First-principles data

formula, space group, case, functional, remark, result
a-SiO₂ functionalized with OH at 4.1 groups/nm², -, "C atom (in a molecule with no bond to the surface; bonded to 2 H, O and C; C-O 1.43 Å, C-C 1.51 Å; one of 2 alike) of intact adsorbed (3-aminopropyl)triethoxysilane, 0.69 nm⁻² coverage", r²SCAN+rVV10, "one small patch, and a learned potential made the glass; the surface is metastable, as it has a lower form", internuclear distance of the carbon-hydrogen bond 1.10 Å; height z (z = 0 at the top heavy atom of the adsorbate-free surface) 2.9 Å
bare RuAl(110), -, "C atom (bonded to 3 H and Si; one of 4 alike) of intact adsorbed SiMe4, coverage 1.00 per nm²", r²SCAN+rVV10, -, internuclear distance of the carbon-hydrogen bond 1.09 Å; internuclear distance of the carbon-silicon bond 1.87 Å; height z (z = 0 at the top heavy atom of the adsorbate-free surface) 5.7 Å
bare Ru(0001), -, "C atom (in CH3Al; bonded to 3 H and Al) of reacted AlMe2Cl (split into CH3Al (on Ru), CH3 (on Ru) and Cl (on Ru)), coverage 0.99 per nm²", r²SCAN+rVV10, other products may be lower, internuclear distance of the carbon-hydrogen bond 1.09 Å; internuclear distance of the carbon-aluminum bond 1.95 Å; height z (z = 0 at the top heavy atom of the adsorbate-free surface) 4.0 Å
bare Mo(110), -, "C atom (bonded to H and 2 C, and to 2 Mo of the surface) of intact adsorbed aniline, coverage 0.89 per nm²", r²SCAN+rVV10, -, internuclear distance of the carbon-hydrogen bond 1.10 Å; C-C bond distance 1.46 Å; smallest r(C–Mo) to a substrate atom 2.48 Å; max. C-Mo bond length (adsorbate-substrate) 2.54 Å; height z (z = 0 at the top heavy atom of the adsorbate-free surface) 2.0 Å
bare Rh(111) slab, -, "C atom (in C5H5Ru; bonded to H, 2 C and Ru; one of 5 alike) of the adsorbed product of the step RuCp2 → Ru(C5H5)* + C5H5*, 1.01 nm⁻² coverage", r²SCAN+rVV10, the product may have lower forms, internuclear distance of the carbon-hydrogen bond 1.08 Å; C-C bond distance 1.43 Å; internuclear distance of the carbon-ruthenium bond 2.23 Å; height z (z = 0 at the top heavy atom of the adsorbate-free surface) 3.7 Å
gaseous tris(isopropylcyclopentadienyl)lanthanum (La(iPrCp)3), -, "C atom (bonded to H, 2 C and La; C-C 1.41 Å, C-La 2.85 Å; one of 6 alike), molecule in isolation", r²SCAN+rVV10, -, internuclear distance of the carbon-hydrogen bond 1.08 Å
bare amorphous InGaZnO4, -, "C atom (bonded to H, N and C; one of 2 alike) of intact adsorbed pyridine, coverage 0.86 per nm²", r²SCAN+rVV10, "one small patch, and a learned potential made the glass", internuclear distance of the carbon-hydrogen bond 1.09 Å; internuclear distance of the carbon-nitrogen bond 1.35 Å; C-C bond distance 1.38 Å; height z (z = 0 at the top heavy atom of the adsorbate-free surface) 0.8 Å
monoclinic HfO₂, #14, "C(O)-Hᵢ associate, q = +3, 3-coordinate O site, point group C1", RPBE at r²SCAN's lattice, -, bond length r(C–H) in the defect centre 1.087 Å